First-principles data

Task: estimate the r²SCAN result for LaYCu2Ga2 (space group P-3m1).
Answer: lightness in the CIE L*a*b* color space 74, redness (a*) 1, color parameter b* 6 and CIELAB chroma C* 6

Q: What does r²SCAN give for Au2 Pd4 Y1 (space group I4/mmm, tetragonal)?
A: The lightness in the CIE L*a*b* color space is 78, the redness (a*) is 2, the color parameter b* is 4 and the CIELAB chroma C* is 4.